Task: estimate the hybrid DFT (HSE06) result for KNd2NbO6 [P2_1/c, monoclinic] (remark: 4f levels left out).
Answer: calculated smallest valence-to-conduction band separation at the same k-point 5.22 eV and calculated electronic band gap Eg with SOC included 5.15 eV

Task: estimate the hybrid DFT (HSE06) result for ordered Mg0.75Cd0.25S [P-43m, cubic].
Answer: calculated smallest valence-to-conduction band separation at the same k-point 3.77 eV, mass per unit volume 2.79 g/cm^3 and energy relative to competing phases 17 meV atom⁻¹